First-principles data

α-quartz SiO2 (space group #154), O vacancy neighboring an O vacancy (VO–VO), charge +1, spin 1/2, about C1 symmetry, nucleus: O with 2 Si at 1.61 to 1.64 Å, 3.35 Å from the atom with the most spin by r²SCAN on HSE06 geometries (remark: this charge is never the stable one; in a test radical the isotropic part was over 25% off the all-electron value) -> a_iso(¹⁷O) -26.0 MHz, anisotropic ¹⁷O hyperfine coupling constant b (A∥ = a + 2b) -4.73 MHz